Task: estimate the MACE-MPA-0 (machine-learned potential) result for Co6VTa [Pmm2, No. 25] (remark: without LO-TO splitting).
Answer: highest phonon wavenumber at q = 0 (without LO–TO splitting) 253 cm-1

Task: estimate the HSE12s result for CrCaBr6 [R-3, No. 148].
Answer: volume 29.1 Å³/atom

Task: estimate the EAM (force field) result for Al3PdAg2 [P3m1, No. 156] (remark: doubtful: it relaxed to a cell whose proportions differ from the given one's by over 8%).
Answer: Voigt–Reuss–Hill shear modulus 32.73 GPa, E_VRH 89.48 GPa, elastic stiffness constant C11 175.7 GPa, elastic stiffness constant C12 100.3 GPa, elastic stiffness constant C13 73.77 GPa and elastic stiffness constant C33 166.9 GPa

Q: What does PBEsol give for Rh8Cu [I4/mmm]?
A: The enthalpy of formation is 0.06 eV/atom.